crystal, case, method, remark, result
antiparallel bilayer of SnSe2 with its upper layer shifted 5/12 of the cell's long diagonal from AbC CbA stacking, "sites lettered from the bottom, anions in capitals, AbC AcB is at 1/3", r2SCAN+rVV10, not checked against measurements, energy referenced to the AbC AcB stacking order 11.22 meV per unit cell; vdW gap d_vdW (atomic plane to atomic plane) 3.185 angstrom; potential step ΔV (upper minus lower vacuum) 12.7 mV
180°-twisted ZrSe2 bilayer with AbC CbA stacking, "stacking notation starts at the bottom, capitals mark anions", HSE06-D3(BJ) on r2SCAN+rVV10 geometries, "not checked against measurements; sensitive to the layer spacing, which this method didn't relax", energy referenced to the AbC AcB stacking order 115.26 meV per unit cell
an antiparallel bilayer of PtSe2 in AbC CbA stacking, "at -4% biaxial strain, sites lettered from the bottom, anions in capitals", optB86b-vdW, not checked against measurements; sensitive to the choice of valence shells, energy referenced to the AbC AcB stacking order 92.83 meV per unit cell; vdW gap d_vdW (atomic plane to atomic plane) 3.759 angstrom
an antiparallel bilayer of SnSe2 on ZrSe2 midway between AbC AcB and AbC BaC stacking, "sites lettered from the bottom, anions in capitals, strained to a common lattice", rev-vdW-DF2, not checked against measurements; sensitive to the choice of valence shells, energy referenced to the AbC AcB stacking order 22.42 meV per unit cell; vdW gap d_vdW (atomic plane to atomic plane) 3.131 angstrom